compound, space group, case, theory, remark, result
TiO₂ (anatase), -, "film with 0% biaxial strain in the (100) plane, I41/amd symmetry, ideal anatase crystal frame, single-domain state at constant strain and 0 K", LDA, the same calculation in r2SCAN+rVV10 missed its lab check, permittivity between fields of ±1 MV/cm (normal to the film) 53.0; polarization induced by 1 MV/cm (normal to the film) 4.61 μC/cm²; energy density stored at 1 MV/cm (normal to the film) 2.29 J/cm³
SnRhY, No. 189, r2SCAN-optimized geometry, r2SCAN with spin–orbit coupling + Boltzmann transport with a constant mean free path, the same calculation in r2SCAN missed its lab check; so anisotropic that a polycrystal's value can lie far from the mean, apparent carrier density from the size of the mean Hall coefficient at 295 K 1.69 ×10²² cm⁻³; Hall mobility at 295 K per nm of mean free path 1.77 cm²/(V s)
a-MoO₃ with 4.1 OH/nm² (Mo native oxide model), -, "reaction O-H* + HfCl4 → O-HfCl3* + HCl at a full inhibitor layer of (dimethylamino)trimethylsilane (bound by SiMe3(NMe2) + H* → SiC3H9* + C2H7N; 2.7 per nm²), less one molecule per cell,, A = 1.46 nm², P = 10 Pa", transition-state theory on HSE06-D3(BJ)//r2SCAN+rVV10, "not checked against measurements; a surface atom is drawn up, over an unknown barrier; an unconfirmed saddle; one patch of a glass that a learned potential made; with estimated vibrations", "log10 of the net rate per site in s⁻¹, ignoring competing reactions (150 °C) 3.5; log10 of the net rate per site in s⁻¹, ignoring competing reactions (250 °C) 3.2; log10 of the net rate per site in s⁻¹, ignoring competing reactions (350 °C) 2.9"
Rh₅Sr₂B₄, No. 69, "crystal structure from r²SCAN, cell edges a, b, c in order of increasing length", r2SCAN, -, ballistic conductance per area (across the (001) plane) 0.372 ×10¹⁵ S/m²; ballistic conductance per area (across the (100) plane) 0.404 ×10¹⁵ S/m²; ballistic conductance per area (across the (010) plane) 0.355 ×10¹⁵ S/m²; ballistic conductance per area (across the (110) plane) 0.403 ×10¹⁵ S/m²; ballistic conductance per area (across the (101) plane) 0.397 ×10¹⁵ S/m²; ballistic conductance per area (across the (011) plane) 0.387 ×10¹⁵ S/m²
monoclinic HfO2, P21/c, interstitial Fe, r2SCAN with HSE06 band edges, a lower state may be missing; less sure for a partly filled d or f shell; a charge may not be stable; the host's gap may be too narrow, transition level above valence band (-1/-2) 5.40 eV; transition level below conduction band (-1/-2) 0.28 eV
OH-terminated amorphous Al₂O₃ (7.2 OH nm⁻²), -, "reaction O-H* + Ru(C6H6)(chd) → O-Ru(chd)(C6H6·H)* (Ru(C6H6)(chd) = (benzene)(1,3-cyclohexadiene)ruthenium), A = 1.11 nm², P = 10 Pa", transition-state theory on ωB97M-V//r2SCAN+rVV10, r2SCAN+rVV10 missed its lab check on sticking probabilities; a lower path may exist; includes a surface proton's move; one patch of a glass that a learned potential made; the slab has a lower form; with estimated vibrations, log10 of the rate constant of the reaction from the adsorbed state in s⁻¹ (250 °C) -11.9
gas-phase formation of Ga(C₂H₅)₂I and C₂H₆ from Ga(C₂H₅)₃ and HI by protonolysis, -, -, r2SCAN-D4//ωB97X-D3(BJ), the same calculation in ωB97M-V missed its lab check on activation energies, "activation enthalpy at 298 K (from separated reactants, singlet path) -13.7 kJ/mol"
α-quartz silica, No. 154, "interstitial fluorine next to interstitial hydrogen (Fᵢ–Hᵢ), spin magnetic moments of 1 and 0 μB in charge states -1 and -2, respectively", HISS, "one charge is never the lowest (negative U); the pair isn't bound at some charges; such barriers missed their lab check, and real ones can be far lower", classical capture barrier from the configuration-coordinate curves (electron capture at charge -1) 0.01 eV; Marcus capture barrier (electron capture at charge -1) 0.02 eV; Marcus capture barrier (hole capture at charge -2) 1.31 eV
the asymmetric 38.8° grain boundary (-8 -11 10)/(16 -5 -2) (Σ95) in L12 Al3Sc, -, -, r2SCAN, not checked against measurements, grain boundary energy 1.17 J/m²
gaseous TeI, -, name: tellurium monoiodide, ωB97M-V//ωB97X-D3(BJ), -, change in the cation's energy on relaxing from the neutral's geometry -0.02 eV; change in the anion's energy on relaxing from the neutral's geometry -0.11 eV
wet-etch step in which aqueous F⁻ breaks the Hf-N bond of Hf(OH)₃-NHHf(OH)₃ (a surface cluster model of surface-oxidized hafnium nitride), -, "1 M etchant, 3 more waters treated explicitly, bond from the metal to the incoming group forms first", r2SCAN-D4/SMD//B3LYP-D4, "this method missed its lab check; the metal has fewer neighbors than in many solids, so may react far more easily than its film; the metal may hold too few waters; ωB97M-V's barriers on metals are below measured ones; forms with a further bridge, which can be much lower, were left out", "Gibbs energy barrier at 25 °C (largest rise from the reactants or any minimum reached first) 78.3 kJ/mol; log10 of the Eyring rate per bond in s⁻¹ (25 °C, 1 mol/L of etchant) -0.9"
amorphous InGaZnO_x (In/Ga/Zn molar ratio 3/1/2), -, "O atom (bonded to 2 In, 1 Ga and 1 Zn; to 1 In, 1 Ga and 1 Zn without the defect; 3.54 Å from the defect) at an O vacancy (charge +2; the missing O was bonded to 2 In and 1 Zn; nearest metals Zn at 2.0 Å, In at 2.3 Å, In at 2.6 Å, Ga at 3.2 Å and Zn at 3.3 Å)", r2SCAN, "such values missed their lab check; a learned potential made the glass; the sign means little, as η is near 1", quadrupole coupling C_Q of ¹⁷O 2.19 MHz; field-gradient asymmetry η 0.91
reaction Mo(N(CH3)2)4* → Mo(N(CH3)2)3* + N(CH3)2* on Mo(110) precovered with 4.6 H per nm², -, surface cell area 1.75 nm², rev-vdW-DF2, this method missed its lab check on clean surfaces' barriers; the top lies below the separated reactants or products, "activation barrier from the adsorbed reactant -0.01 eV; energy of the transition state relative to the gas-phase reactant -3.82 eV; energy of the transition state less that on the clean surface, both relative to the gas 0.13 eV"
2×1 reconstruction of the clean Ge(001) surface, -, "reaction SiH4(g) → SiH3* + H* (dissociative adsorption; SiH3 goes to the Sn atom and H to the Ge atom) at the two atoms of one dimer (bare Ge and bare Sn), 2.56 nm² surface cell", r2SCAN+rVV10, -, zero-point correction to the adsorption energy before reaction 0.03 eV
a-InGaZnO₄ cooled at a rate of 270 × 10¹² K/s, -, "O atom (bonded to 1 Ga and 2 Zn; 3.66 Å from the defect) at interstitial H (charge +1; as a hydroxyl; nearest metals Zn at 2.6 Å, In at 2.6 Å, In at 2.7 Å, Ga at 3.4 Å and Ga at 3.4 Å)", r2SCAN, "not checked against measurements; a learned potential made the glass; without the cell's charged background, about 0.2 eV higher per unit of positive charge; with the core hole its sign may differ", initial-state O 1s binding-energy shift (relative to its element's mean in the defect-free film) 0.08 eV; initial-state O 1s binding-energy shift (relative to the same atom without the defect) 0.33 eV
gaseous Rh(OH), -, name: hydroxorhodium, B2GP-PLYP-D3(BJ)//ωB97X-D3(BJ), "not checked against measurements; not a one-electron transition, so may not be a spectrum's first strong band", vertical electron affinity 0.89 eV
the reaction SiCl2I2* → SiClI2* + Cl* on Si-terminated NiSi2(111), -, -, harmonic transition-state theory on rev-vdW-DF2, "this method missed its lab check on barriers; a lower path, on which other bonds change too, may exist", "log10 of the forward rate constant in s⁻¹ (200 °C) 5.4; log10 of the forward rate constant in s⁻¹ (300 °C) 6.8; log10 of the forward rate constant in s⁻¹ (400 °C) 7.8; log10 of the backward rate constant in s⁻¹ (300 °C, per site at unit coverages) -3.8; log10 of the reaction probability per collision from the gas (300 °C) -5.7"
"H-covered Ge(110) surface, apart from the reacting sites", -, "reaction PH2C(CH3)3(g) → PHC(CH3)3* + H* (dissociative adsorption) at two bonded surface atoms (bare Ge and bare Ge), 1.36 nm² surface cell", transition-state theory on rev-vdW-DF2//r2SCAN+rVV10, r2SCAN+rVV10 missed its lab check on barriers, "log10 of the rate constant of crossing the barrier in s⁻¹ (from the adsorbed state, 300 °C) 4.8; log10 of the rate constant of crossing the barrier in s⁻¹ (from the adsorbed state, 400 °C) 6.0; log10 of the rate constant of crossing the barrier in s⁻¹ (from the adsorbed state, 500 °C) 6.9"
solid Ga2(C7H10NO)2(Me)4 (C7H10NO has SMILES [O-]N=C1CC2CCC1C2), -, "molecular crystal, sp. gr. C2/c, Z(primitive) = 2", rev-vdW-DF2, -, shortest intermolecular Ga-C contact 4.19 Å
the gas-phase dissociative ionization e⁻ + BiI3 → BiI2⁺ + I + 2 e⁻, -, -, PBE0-D3(BJ)//ωB97X-D3(BJ), not checked against measurements, thermochemical threshold energy at 0 K 9.68 eV
gaseous InCl2(AsH3), -, name: (arsine)dichloroindium, r2SCAN-D4//ωB97X-D3(BJ), not checked against measurements, vertical ionization energy 8.14 eV; adiabatic ionization energy 7.13 eV; vertical electron affinity 2.11 eV; adiabatic electron affinity 3.00 eV; anion vertical detachment energy 3.57 eV
"MoSi₂(112) (tetragonal, Si termination) with Ag on one top-plane Si site", -, -, BEEF-vdW on rescaled rev-vdW-DF2 geometries, the same calculation in rev-vdW-DF2 missed its lab check on pure metals, "substitution energy (Ag taken from solid Ag, Si returned to solid Si) 0.59 eV; segregation energy (from the like site 4.4 Å deep, negative if this site is favored) -2.61 eV"
AlBrI3 adsorbed on Al-terminated γ-TiAl(110), -, -, rev-vdW-DF2, -, net Bader charge on the adsorbate -1.96 e; work function change on adsorption (one adsorbate per 1.37 nm²) 0.03 eV; highest harmonic wavenumber of the adsorbate 322 cm-1
gaseous WO2Cl⁻, -, "singlet, anion of: chlorodioxotungsten", ωB97X-D3(BJ), -, W-O distance (center to ligand) 1.725 Å; W-Cl distance 2.332 Å; Cl-W-O angle 123 degrees; O-W-O angle 114 degrees
Rh (rhodium), No. 225, "vacancy-mediated silicon diffusion, Rh-site substitutional–vacancy pair, vacancy also on the Rh site", r2SCAN, not checked against measurements, migration barrier (in all three dimensions) 1.15 eV; top of the highest hop in which the guest moves (above the lowest guest-vacancy pair) 0.42 eV; solute-vacancy binding energy (positive if they attract) 0.11 eV
wurtzite CoO(0001) with 5.7 bridging OH per nm² (a model of cobalt's native oxide), -, "reaction [C4H9S]* + Ru(EtCp)2 → EtCp* + [C4H9S]Ru(EtCp) (Ru(EtCp)2 = bis(ethylcyclopentadienyl)ruthenium) at a full inhibitor layer of butanethiol (bound by BuSH + OH* → C4H9S* + H2O; 5.7 per nm²), 1.40 nm² cell", r2SCAN+rVV10, "not checked against measurements; a structure isn't fully relaxed; from a constrained structure, not a true saddle", transition-state energy (relative to the separated reactants) 9.15 eV; activation barrier (from the adsorbed state) 9.66 eV
pristine Cu(111), -, "C atom (in C4H13AlN; bonded to 2 H, N and C) of reacted AlH3(NEtMe2) (split into C4H13AlN (on Cu) and H (on Cu)), surface concentration Γ = 1.14 nm⁻²", r2SCAN ΔSCF on r2SCAN+rVV10 geometries, not checked against measurements; other products may be lower, "initial-state part of the C 1s shift (relative to C bonded to 2 H, N and C in gaseous AlH3(NEtMe2), after adding the adsorbate-free surface's work function) 1.13 eV"
"TiO₂:Sn (rutile, 3 Sn_Ti in 8 f.u.)", -, "single quasi-random configuration, unstressed, Imm2 (No. 44), undistorted rutile cell axes, a ≤ b", r2SCAN+rVV10, "not checked against measurements; functionals give different space groups; from finite fields, so perhaps 2-3% low", optical permittivity along a 5.16; optical permittivity along b 5.16; optical permittivity along c 6.03
reaction ZnH(OH)(g) → Zn(OH)(g) + H(g), -, -, B2GP-PLYP-D3(BJ)//ωB97X-D3(BJ), not checked against measurements, bond dissociation energy at 0 K 3.37 eV
Si(100)-(2×1):H with H–Si–Si–H dimers, -, "C atom (in C6H19AlN3; bonded to 3 H and N; C-N 1.48 Å; one of 2 alike) of reacted Al(NMe2)3 (turned into C6H19AlN3 (with H from the slab, on Si)), surface concentration Γ = 0.85 nm⁻²", r2SCAN+rVV10, other products may be lower, bond length C-H 1.09 Å; height above the adsorbate-free surface's top heavy atom 2.4 Å
O at an interstitial site in the Σ3(111)[11̄0] symmetric tilt grain boundary of bcc W, -, "areal density of 1 O per 0.17 nm² of interface, extension normal to the interface at 0 K, in-plane cell vectors frozen, 30-site bicrystal, minimum width 4.5 Å, interfaces 14 Å apart, strain relative to the O-free bicrystal length, tensile stress positive", r2SCAN, -, normal stress (at 0% strain) -4.4 GPa; normal stress (at 3% strain) 9.2 GPa; normal stress (at 6% strain) 18.5 GPa; normal stress (at 7.5% strain) 19.7 GPa; normal stress (at 9% strain) 14.3 GPa
"TiO₂:Sn (rutile, 5 Sn_Ti in 8 f.u.)", -, "one quasi-random cell, stress-free, space group Imm2", DD-PBE0 on r2SCAN+rVV10 geometries, not checked against measurements, calculated band gap 3.78 eV